Computed values

We ran DFT-r2SCAN on MgScZr (I4mm) and found that its formation energy per atom is -0.05 eV/atom.
When RuPt<sub>4</sub>NiSi<sub>4</sub> (Amm2, orthorhombic) is calculated with AM05 (remark: doubtful: it includes the strain energy of another functional's geometry), the formation energy per atom is -0.62 eV/atom.
When HfMo<sub>4</sub>N<sub>4</sub> (I4/m, tetragonal) is calculated with PET-OMat-S (machine-learned potential), the formation energy per atom is -0.55 eV/atom.
When CsRbAgBi (Amm2, orthorhombic) is calculated with DFT-HSE06, the formation energy per atom is -0.38 eV/atom.